Calculated properties

formula, system, theory, remark, log10(k/s⁻¹) from the adsorbed state at 300 °C, log10(k/s⁻¹) from the adsorbed state at 400 °C
α-quartz SiO2(0001) with 9.7 geminal silanols per nm², "reaction O-H* + WF6 → O-WF5* + HF (first ligand exchange), calculated in a cell of 1.44 square nanometers", transition-state theory on HSE06-D3(BJ)//r²SCAN+rVV10, r2SCAN+rVV10 missed its lab check on barriers; a lower path may exist, 3.5, 4.6